## low-density amorphous InGaZnO4 (5.24 g/cm³), In atom (neighbours O at 2.13, 2.15, 2.16 and 2.32 Å; H at 1.75 Å; nearest metal Ga at 3.00 Å; 1.75 Å from the defect) at an O vacancy holding one H (charge -1; as H on metal; the missing O was bonded to 1 In, 1 Ga and 1 Zn; nearest metals Ga at 1.5 Å, Zn at 1.7 Å, In at 2.3 Å, Zn at 3.0 Å and Zn at 3.3 Å)
LAK ΔSCF on r2SCAN geometries results
remark: not checked against measurements; a learned potential made the glass; it may ionize in a larger cell; metals trap two of the electrons, and in HSE06 such forms are almost never as stable as charge +1; without the cell's charged background, about 0.2 eV higher per unit of positive charge
core-level In 3d binding-energy shift (relative to its element's mean in the defect-free film): -0.49 eV

## O abstraction from HCOOH* forming CHOH* and O* on Rh(211) functionalized with 1.7 acac per nm², 1.78 nm² cell, acac: acetylacetonate
optB88-vdW//rev-vdW-DF2 results
remark: the same calculation in rev-vdW-DF2 missed its lab check on clean surfaces' barriers
activation barrier from the adsorbed reactant: 0.99 eV
reverse activation barrier from the separately adsorbed products: 1.19 eV

## elementary step MoCl5* → MoCl4* + Cl* on CO-covered Mo(110) with 5.3 preadsorbed CO per nm², slab cell with a surface area of 1.12 nm²
r2SCAN+rVV10//rev-vdW-DF2 results
remark: the same calculation in rev-vdW-DF2 missed its lab check on clean surfaces' barriers; the clean surface's value is doubtful
energy of the transition state less that on the clean surface, both relative to the gas: 1.09 eV

## 4H-SiC (P63mc), P on Si's site next to a vacancy of Si, on the hexagonal site of Si and the quasi-cubic site of Si, net spin 3 μB at charge 0 and 2 μB at charge -1, in a metastable form at charge -1
HISS results
remark: the spin is unsure; such values missed their lab check
emission width at 0 K (electron capture at charge 0): 0.31 eV
emission width at 0 K (hole capture at charge -1): 0.41 eV

## α-cristobalite SiO2(101) with 4.9 single silanols per nm², band of the Si-O stretch of OH bonded to Si (mixed with the torsion of OH bonded to Si; 2 modes per cell) at the reacting site after the step O-H* + Hf(NEtMe)4 → O-Hf(NEtMe)3* + HNEtMe, 1.6 nm² cell
r2SCAN+rVV10 results
remark: not checked against measurements; the product may have lower forms
infrared intensity (per cell, field normal to the surface): 61 km/mol

## bare α-Al2O3(0001), surface Al atom (bonded to 4 O, and to Cl of the adsorbate; 0.8 Å above the adsorbate-free surface's top heavy atom) beside reacted WOCl4 (split into Cl2OW (on Al and O) and 2 × Cl (on Al)), coverage 0.73 per nm²
PBEsol ΔSCF on r2SCAN+rVV10 geometries results
remark: its lab check passed, but had no case like this; other products may be lower
core-level Al 2p3/2 binding-energy shift (relative to the substrate's own line): 0.12 eV

## gaseous Hf(MeCp)(NMe2)3, name: tris(dimethylamido)(methylcyclopentadienyl)hafnium
binary-encounter-Bethe (BEB) theory on G0W0 levels//ωB97X-D3(BJ) results
remark: not checked against measurements
total electron-impact ionization cross section at 8 eV: 0.159 Å²
total electron-impact ionization cross section at 10 eV: 1.83 Å²
total electron-impact ionization cross section at 12 eV: 4.03 Å²
total electron-impact ionization cross section at 15 eV: 8.84 Å²
total electron-impact ionization cross section at 20 eV: 19.2 Å²
total electron-impact ionization cross section at 30 eV: 33.8 Å²

## dissociation of adsorbed CH3I into CH3* and I* on Si-terminated Mo5Si3(110)
rev-vdW-DF2 results
remark: not checked against measurements
reaction energy (each species adsorbed separately): -1.62 eV

## one C atom on free-standing monolayer 1H-MoS2 with one S vacancy in the upper face
r2SCAN+rVV10 results
remark: barely checked against measurements; a lower site may be missing
binding energy (at its deepest site, against the free atom, positive if bound): 6.79 eV

## Si0.5Ge0.5(100)-(2×1), with one H on each dimer atom, then modified (H replaced by Cl: 6.5 per nm²), recoil ejection of GeCl from the surface, kick along the outward normal to the group GeCl as a whole, which has 3 Ge-Si bonds to the surface and whose Ge lies 2.09 Å below the highest atom, 1.22 nm² cell at 0 K, one trajectory after a recoil of 7.902 eV
r2SCAN molecular dynamics results
gain in potential energy (at 163.43 fs): 5.95 eV
gain in potential energy (at 211.13 fs): 6.29 eV

## bixbyite-phase In2O3 (111) surface after fluorination (3.4 × 10¹⁴ bridging F atoms/cm²), surface F atom (bonded to Si of the adsorbate; 0.3 Å above the adsorbate-free surface's top heavy atom) beside reacted SiMe3Cl (split into C3H9FSi (with F from the slab, with no bond to the surface) and Cl (on In)), adsorbed at an areal density of 0.56/nm²
PBEsol ΔSCF on r2SCAN+rVV10 geometries results
remark: its lab check passed, but had no case like this; other products may be lower
core-level F 1s binding energy (from the vacuum level of the adsorbate-free surface, calibrated to one measured line): 691.97 eV

## pristine GaN(10-10), ordered monolayer of the carboxylic acid C3H6O2 (R-COOH → RCOO* + H*, R = ethyl, H* on a surface anion), 2-molecule cell, 4.06 molecules/nm²
rev-vdW-DF2 results
mean number of bonds to the surface: 1.5 per molecule
mean bond length from the molecule's O to the surface's Ga: 1.95 Å

## monoclinic ZrO2 (P21/c), Ga on Zr's site next to a vacancy of O, charge +2, spin 1/2, on the O site with 3 Zr at a mean 2.09 Å, about C1 symmetry, nucleus: O with 1 Ga at 1.92 Å and 2 Zr at 2.07 to 2.20 Å, 2.57 Å from the atom with the most spin
DD-PBE0 on HSE06 geometries results
isotropic ¹⁷O hyperfine coupling a: -15.8 MHz
axial ¹⁷O hyperfine coupling b (A∥ = a + 2b): -13.2 MHz
quadrupole coupling eQVzz/h of ¹⁷O: -3.40 MHz
net spin on the atom (in its Voronoi cell): 0.076 electrons

## monoclinic gallia, sulfur–nitrogen complex (S_{O}–N_{O}), charge -1, on the O site with 4 Ga at 1.87 to 2.07 Å and the O site with 3 Ga at 1.84 to 1.94 Å, atom: N with 4 Ga at 1.85 to 1.99 Å, part of the defect
HSE06 ΔSCF on r2SCAN geometries results
remark: such values missed their lab check
core-level N 1s binding-energy shift (relative to N on O's site at charge -1): 0.04 eV

## zircon (ZrSiO4), hydrogen–vacancy complex (H_{i}–Va_{O}), charge -2, spin 1/2, about C1 symmetry, nucleus: O with 1 Si at 1.62 Å and 2 Zr at 2.19 to 2.21 Å, 3.71 Å from the atom with the most spin
PBEsol on HSE06 geometries results
isotropic ¹⁷O hyperfine coupling a: -5.28 MHz
axial ¹⁷O hyperfine coupling b (A∥ = a + 2b): -2.07 MHz
quadrupole coupling eQVzz/h of ¹⁷O: -2.51 MHz
net spin on the atom (in its Voronoi cell): 0.036 electrons

## Si(111), with one Cl on each top Si atom, etch step (*Si)3SiCl + NH3(g) → (*Si)3Si(NH2) + HCl(g) (NH3 replacing Cl), 1.15 nm² cell
transition-state theory on rev-vdW-DF2//r2SCAN+rVV10 results
remark: r2SCAN+rVV10 missed its lab check on barriers
log10 of the rate of crossing the barrier in s⁻¹ (from the gas at 1 Torr, per free site, 25 °C): -11.9
log10 of the rate of crossing the barrier in s⁻¹ (from the gas at 1 Torr, per free site, 250 °C): -6.2
log10 of the rate of crossing the barrier in s⁻¹ (from the gas at 1 Torr, per free site, 600 °C): -3.1
log10 of the rate constant of crossing the barrier in s⁻¹ (from the adsorbed state, 25 °C): -5.4

## amorphous In-Ga-Zn oxide (In:Ga:Zn = 2:3:1), In atom (bonded to 6 O; 3.65 Å from the defect) at an O vacancy holding one H (charge -1; as H on metal; the missing O was bonded to 1 In and 2 Ga; nearest metals Ga at 1.7 Å, In at 1.8 Å, Ga at 2.1 Å, Ga at 3.0 Å and Ga at 3.5 Å)
HSE06 on r2SCAN geometries results
remark: such values missed their lab check, which had only other elements; a learned potential made the glass; the structure isn't a minimum in HSE06; metals trap two of the electrons, and in HSE06 such forms are almost never as stable as charge +1; includes a lasting rearrangement of the glass
quadrupole coupling C_Q of ¹¹⁵In: 214 MHz

## aqueous Cd(OH)(H2O)2-SH + HCl reaction (Cd–S cleavage, CdS cluster model), 3 more waters included explicitly, 1 mol dm⁻³ etchant with its components already associated, metal first takes up the new ligand
PBE0-D3(BJ)/SMD//B3LYP-D4 results
remark: this method missed its lab check; the change with temperature is unreliable; the metal has fewer neighbors than in many solids, so may react far more easily than its film; the metal may hold too few waters; ωB97M-V's barriers on metals are below measured ones
log10 of the Eyring rate per bond in s⁻¹ (80 °C, 1 mol/L of preassociated etchant): 2.9

## pristine Ru(0001), band of the skeletal bend at CH bonded to two C and Ru (mixed with the Ru-C stretch of CH bonded to two C and Ru; the lower in wavenumber of 2 such; one mode per cell) at the reacting site after the step C5H5* → C5H4* + H* (earlier: Cp is adsorbed alone), 1.0 nm² per periodic cell
r2SCAN+rVV10 results
remark: the product may have lower forms
share of the named motion in the band: 47 %

## amorphous In-Zn oxide (In:Zn = 1:5), Zn atom (with a share of the trapped electrons; neighbours O at 1.92, 1.95 and 2.29 Å; nearest metal Zn at 2.43 Å; 2.55 Å from the defect) at interstitial H (charge -1; as a hydroxyl; nearest metals Zn at 2.4 Å, Zn at 2.4 Å, Zn at 2.5 Å, Zn at 2.6 Å and Zn at 2.6 Å)
r2SCAN ΔSCF results
remark: not checked against measurements; a learned potential made the glass; it may ionize in a larger cell; metals trap two of the electrons, and in HSE06 such forms are almost never as stable as charge +1; includes a lasting rearrangement of the glass; without the cell's charged background, about 0.2 eV higher per unit of positive charge
core-level Zn 2p binding-energy shift (relative to its element's mean in the defect-free film): -0.01 eV

## Ir (iridium) (No. 225), potassium diffusion via vacancies, on the Ir sublattice, in a pair with one Ir vacancy
RPBE on r2SCAN geometries results
remark: not checked against measurements
migration barrier (in all three dimensions): 2.36 eV
top of the highest hop in which the guest moves (above the lowest guest-vacancy pair): 0.17 eV
solute-vacancy binding energy (positive if they attract): 0.73 eV

## amorphous Ga-Zn mixed oxide with a molar Ga-to-Zn ratio of 1:2, Zn atom (bonded to 4 O; 3.00 Å from the defect) at an O vacancy holding two H (charge 0; as two H on metals; the missing O was bonded to 2 Ga and 1 Zn; nearest metals Zn at 1.7 Å, Ga at 2.3 Å, Ga at 2.3 Å, Zn at 3.4 Å and Ga at 3.4 Å)
HSE06 on r2SCAN geometries results
remark: such values missed their lab check; a learned potential made the glass
quadrupole coupling C_Q of ⁶⁷Zn: 17.0 MHz

## dangling bond on a Ge atom back-bonded to two Ge and one Si, near the interface between SiO2 and unstrained Si0.25Ge0.75(001), 0.5 Å into the Si0.25Ge0.75 from interface 2, total charge 0, reaction: Ge• + HCl → Ge-Cl + H
r2SCAN+rVV10 + transition-state theory with a kT/h prefactor results
remark: one path at one site in one model; the released atom ends up bonded, not free; more than one step, with one saddle converged; not checked against measurements
log10 of the zero-point-corrected reverse rate per second (at 125 °C): 1.7
log10 of the zero-point-corrected reverse rate per second (at 400 °C): 6.5

## thermal ALD of Cu on Cu(111) using sequential pulses of Cu(acac)2, NH3 and H2, doses: 10 Pa for 2 s then 100 Pa for 10 s then 100 Pa for 10 s, with 5 s purges, acac: acetylacetonate
a mean-field microkinetic model on r2SCAN+rVV10//rev-vdW-DF2 (worse than guessing on published processes) results
remark: this model missed its lab check; the precursor already loosens a ligand as it lands; the model has no sink for the precursor's carbon, so any that stays limits growth; no sign that the precursor is stable
highest temperature of the ALD window (scanned from 50 to 400 °C): 400 °C

## GaP (gallium monophosphide) (No. 216), substitutional Si on the P site at the P-core 30° Shockley partial, Burgers vector 1/6⟨112⟩, line along ⟨110⟩, glide plane (111), core structure: glide set, with its core atoms paired along the line, one defect per 15.4 Å of line
HSE06 on r2SCAN geometries results
remark: the same calculation in r2SCAN missed its lab check in Si; includes the potential of a charged line, which depends on the cell
binding energy to the dislocation (positive if they attract, Fermi level 0.36 eV above the valence band): 0.86 eV
binding energy to the dislocation (positive if they attract, Fermi level 1.34 eV above the valence band): 0.86 eV

## wurtzite ZnO with Na on 4.17% of the cation sites and Al on 4.17% of the cation sites, stress-free, one quasi-random Zn44Na2Al2O48 cell, uniform polarization reversal through the layered hexagonal structure
HSE06 on r2SCAN+rVV10 geometries results
theoretical band gap (at the transition state): 2.67 eV

## rock-salt magnesium monoxide, vanadium dopant on a magnesium site, M_tot = 2 μ_B at q = +1, M_tot = 3 μ_B at q = 0
r2SCAN results
remark: such values missed their lab check
relaxation energy (charge +1, from the geometry of charge 0): 1.22 eV
Huang Rhys factor (charge +1, from the geometry of charge 0): 15
effective phonon energy (charge +1, along the +1/0 configuration coordinate): 77 meV
relaxation energy (charge 0, from the geometry of charge +1): 1.28 eV
Huang Rhys factor (charge 0, from the geometry of charge +1): 16
effective phonon energy (charge 0, along the +1/0 configuration coordinate): 76 meV

## Ti (titanium) (No. 194), freestanding 1.16-nm-thick (0001)-oriented thin film, 5-atomic-layer-thick film
PBEsol on rescaled r2SCAN geometries results
remark: this method missed its lab check on elements' work functions
work function: 4.58 eV

## MoP (P-6m2), In migration by the vacancy mechanism, on P's site, paired with a vacancy of P
PBEsol on r2SCAN geometries results
remark: not checked against measurements
solute-vacancy binding energy (positive if they attract): 0.06 eV

## nitrogen incorporated in place of oxygen in an amorphous Ga-Zn-O network (Ga-to-Zn ratio of 2 to 1)
HSE06 results
remark: a learned potential made the glass; not checked against measurements, and a related check on crystals missed
standard deviation over sites of the reaction energy of filling the O vacancy (from ½N2, charge 0 when empty and -1 when filled, Fermi level at the conduction band minimum): 0.53 eV
standard deviation over sites of the reaction energy of filling the O vacancy (from ½N2, charge +2 when empty and -1 when filled, Fermi level at the conduction band minimum): 0.80 eV

## CH3CH(CH3)NCHCNCH(CH3)CH3 on Co/Si-terminated CoSi(100) with 12.8 preadsorbed Si atoms per nm², slab cell with a surface area of 1.56 nm²
RPBE//rev-vdW-DF2 results
remark: the same calculation in rev-vdW-DF2 missed its lab check on clean surfaces
formation energy (against CH4(g), NH3(g) and H2(g)): 8.96 eV
change in adsorption energy from the clean surface (positive if weaker): -0.11 eV

## gaseous propene, C atom (bonded to 2 H and C), isolated gas-phase molecule
all-electron r2SCAN ΔSCF on r2SCAN+rVV10 geometries results
core-level C 1s binding-energy shift (relative to C bonded to 4 H in gaseous CH4): -0.65 eV